DFT results

Formula, Space group, Method, Modulus of rigidity [GPa], E [GPa]
ZrTi4C5, C2/m, r2SCAN meta-GGA, 181, 438
D03 TaW3, -, r2SCAN meta-GGA, 128, 335
NbNi15Al4, #123, r2SCAN meta-GGA, 105, 269
ordered Cd0.8Zn0.2Te, #160, r2SCAN meta-GGA, 15, 41